DFT results

| formula | symmetry | case | functional | remark | result |
|---|---|---|---|---|---|
| SiMe4 adsorbed on amorphous SiO2 with 4.1 Si-CH3 per nm² | - | molecular adsorption, coverage 0.69 nm⁻² | r2SCAN+rVV10 | one small patch, and a learned potential made the glass | nearest nonbonded approach of adsorbate H to surface H 2.16 Å |
| vacuum-separated HfO₂ (100) slab containing 8 cation planes and constructed from the tetragonal structure (space group P42/nmc) | - | hkl for a 3.6 × 3.6 × 5.2 Å cell, ε_biax = -3%, bare | HSE06 on r2SCAN+rVV10 geometries | not checked against measurements; the film left that phase as it relaxed, and what it became depends on the search; the k-mesh can miss a band edge | ionisation potential averaged over the two faces 6.79 eV; mean of the top- and bottom-surface EAs 1.96 eV; calculated band gap (counting any surface states) 4.8 eV |
| Li₅Ni₃N₃ | P6̄2m | (112̄0) surface orientation, [0001] transport direction, no grain boundaries, purely diffuse surface scattering | r2SCAN + a Boltzmann size-effect model | not checked against measurements; its bulk resistivity comes from a calculation that missed its lab check | ρ(295 K) of a square wire, w = h = 5 nm 2.21 μΩ cm; ρ(295 K) of a square wire, w = h = 10 nm 1.61 μΩ cm; ρ(295 K) of a square wire, w = h = 20 nm 1.28 μΩ cm |
| OH/H-terminated Si(100)-(2×1) (one of each per dimer, all OH on the same side of the dimer row) | - | N atom (in C6H19N3Sn; bonded to H, 2 C and Sn; donating an H bond to O) of reacted Sn(NMe2)4 (split into C6H19N3Sn (with H from the slab, on Si) and C2H6N (on Si)), at a coverage of 0.85/nm² | r2SCAN ΔSCF on r2SCAN+rVV10 geometries | not checked against measurements; other products may be lower | N 1s XPS peak shift in binding energy, referenced to the N site bonded to 2 C and Sn in the gas-phase TDMASn precursor 0.94 eV; initial-state contribution to ΔEB(N 1s), referenced to the N site with one Sn and 2 C neighbors in Sn[N(CH3)2]4(g) 2.07 eV; final-state (screening) part of the N 1s shift (relative to N bonded to 2 C and Sn in gaseous Sn(NMe2)4) -1.13 eV |